[PBEsol] Sn2PbBaO6 [No. 38], +1% (001) biaxial strain, out-of-plane dimension fixed: hole mass (harmonic mean over directions) = 1.370 m_e, energy relative to the unstrained cell = 2.535 meV/atom, mean in-plane stress, positive in tension = 3.110 GPa
[PBEsol] Ba2LaTaO6 [R-3] (remark: doubtful: the cell's symmetry or starting geometry may have kept it from a lower structure): hole mass (harmonic mean over directions) = 1.624 m_e
[PBEsol] Mg4SrBaO6 [No. 12]: hole mass (harmonic mean over directions) = 0.864 m_e
[rev-vdW-DF2] Au2GeSe3 [No. 36]: hole mass (harmonic mean over directions) = 0.821 m_e
[LAK] Hg3PbTe4 [No. 160] (remark: doubtful: the gap is so narrow that the bands may be inverted): hole mass (harmonic mean over directions) = 0.131 m_e
[optB88-vdW] C7H6FN3O4S2 [No. 1], +2.4% (001) biaxial strain, out-of-plane dimension fixed (remark: doubtful): hole mass (harmonic mean over directions) = 5.311 m_e
[mTASK] C6H4ClNO [No. 4], under 1 GPa pressure (remark: doubtful): hole mass (harmonic mean over directions) = 6.849 m_e
[MS-PBEl] α-V2O5 [No. 59]: hole mass (harmonic mean over directions) = 2.599 m_e
[HSE06] monoclinic WO3 [No. 14], applied [010]–[001] shear of +4.5%: hole mass (harmonic mean over directions) = 1.751 m_e, energy relative to the unstrained cell = 5.692 meV/atom, shear stress = 2.819 GPa
[SCAN+rVV10] HfPbNa2Se4 [No. 10]: hole mass (harmonic mean over directions) = 0.388 m_e
[r2SCAN+rVV10] Mg6Cd2S5Te3 [No. 156], +1% (0001) biaxial strain: hole mass (harmonic mean over directions) = 0.382 m_e
[HSE06] AgGaSe2O8 [C2/m], +1.2% uniaxial strain along [001] (remark: doubtful): hole mass (harmonic mean over directions) = 3.400 m_e
[LDA] SnSO3 [P21/m]: hole mass (harmonic mean over directions) = 2.179 m_e
[r2SCAN] SnMg2S4 [No. 36] (remark: doubtful): hole mass (harmonic mean over directions) = 0.866 m_e
[rVV10] C6H6Se6 [No. 14], with the lattice vectors of C6H6S6: hole mass (harmonic mean over directions) = 1.094 m_e
[LDA] PdBaS2 [No. 63], -3% (001) biaxial strain, out-of-plane dimension fixed (remark: doubtful): hole mass (harmonic mean over directions) = 1.157 m_e
[MS2] PtSnS4 [No. 12]: hole mass (harmonic mean over directions) = 0.692 m_e
[PBEsol] CsH [No. 221], +3% (111) biaxial strain, out-of-plane dimension fixed: hole mass (harmonic mean over directions) = 0.413 m_e, energy relative to the unstrained cell = 4.115 meV/atom, mean in-plane stress, positive in tension = 0.860 GPa
[r2SCAN+D3(BJ)] C4H4O2 [No. 4] (remark: doubtful): hole mass (harmonic mean over directions) = 2.990 m_e
[LDA] CuBaTeF [No. 129], with the lattice vectors of BaCuSeF: hole mass (harmonic mean over directions) = 0.399 m_e
[PBEsol] LaLiSe2 [No. 166]: hole mass (harmonic mean over directions) = 0.771 m_e, shear modulus (Hill average) = 20.65 GPa, Young's modulus (Hill average) = 52.90 GPa, elastic constant C11 = 81.89 GPa, elastic constant C12 = 29.49 GPa
[rVV10] C2As2F12N2Te4 [No. 14], under 4 GPa pressure (remark: doubtful): hole mass (harmonic mean over directions) = 1.618 m_e
[r2SCAN+D3(BJ)-ATM] Ag2LiRbSe2 [No. 12]: hole mass (harmonic mean over directions) = 0.655 m_e
[r2SCAN] Zn5SeTe4 [No. 8], uniaxial strain ∥ [001]: +3%, transverse dimensions constant: hole mass (harmonic mean over directions) = 0.241 m_e, energy relative to the unstrained cell = 7.110 meV/atom, uniaxial stress, positive in tension = 2.830 GPa